First-principles data

crystal  symmetry  system  method  remark  result
ordered Hf₀.₅Zr₀.₅O₂  Pc, monoclinic  Ti_Hf–Hᵢ center, ferroelectric orthorhombic phase with alternating (001) planes of Hf and Zr, q = 0, S = 1/2, near-C1 symmetry  r2SCAN on HSE06 geometries  -  total hydrogen spin population 0.01 electrons; total hafnium spin population 0.01 electrons; total oxygen spin population 0.07 electrons; total titanium spin population 0.88 electrons; total zirconium spin population 0.03 electrons
ZB InP  -  Si_In–Hᵢ center, S = 1/2 center, net charge +1, symmetry ~C3v  r2SCAN on HSE06 geometries  this charge is never the stable one  total hydrogen spin population 0.15 electrons; total indium spin population 0.09 electrons; total phosphorus spin population 0.51 electrons; total silicon spin population 0.25 electrons